polar orthorhombic Pca2₁ HfO₂ with a proton bound to O at the 180° domain wall on (010) (with the tetragonal pattern kept and the polar layers in register, charge +1, defect at (0.25, 0.75, 0.25) of the non-polar parent's cell, 3-fold O site, one defect per 53 Å² of wall) was studied in r2SCAN+rVV10 (remark: the proton changes its anion as the wall passes), where its shortest bond of H (at its best place at the wall) equals 0.97 Å, its Bader charge of H (at its best place at the wall) equals 0.57 e, its shortest bond of H (in its preferred domain) equals 0.97 Å and its Bader charge of H (in its preferred domain) equals 0.57 e.